{"compound": "NiTlSe", "space_group": "C2/m", "method": "PBEsol", "mean atomic volume [Å³ per atom]": 21.0}
{"compound": "strontium iron rhodium arsenide (SrFeRhAs2)", "space_group": "C2", "method": "r²SCAN-L", "DOS near E_F (about ±0.4 eV) [states/eV per atom]": 0.500}
{"compound": "CuGa4AlTe8", "space_group": "P-42m", "system": "+3% uniaxial strain along [001], other dimensions held", "method": "Hartree-Fock", "strong-absorption edge at α = 10 × 10⁴ cm⁻¹ [eV]": 6.599, "R(589 nm) [%]": 13.95, "index of refraction n for 589 nm light": 2.192, "k (589 nm)": 0.000, "index of refraction n for 193 nm light": 2.865, "k (193 nm)": 0.007}
{"compound": "Tl2Te (thallium(I) telluride)", "space_group": "P-3m1", "system": "+4.5% biaxial strain in the (0001) plane", "method": "HSE06", "remark": "doubtful: two programs disagree under PBEsol", "strain energy per atom [meV/atom]": 12.32}
{"compound": "HfAgCuAl", "space_group": "F-43m", "method": "SCAN", "E_form [eV per atom]": -0.26}
{"compound": "intermetallic La2Co2Ga", "space_group": "R-3m", "system": "on the lattice of La2Co2Si", "method": "LDA", "DOS near E_F (about ±0.2 eV) [states/eV per atom]": 1.114}
{"compound": "LaNaO8SSe", "space_group": "P3m1", "system": "on the lattice of LaAgSeSO8", "method": "r2SCAN", "mean nearest-neighbour distance [angstrom]": 1.715, "⟨d_NN⟩ (Na site, 6-fold coordination) [angstrom]": 2.433}
{"compound": "ordered Mg0.25Hg0.75Se0.75Te0.25", "space_group": "P3m1", "system": "-1.5% biaxial strain in the (11-20) plane", "method": "r2SCAN", "strain energy per atom [meV/atom]": 2.541, "direction-averaged in-plane stress σ_ip (positive for tension) [GPa]": -0.890}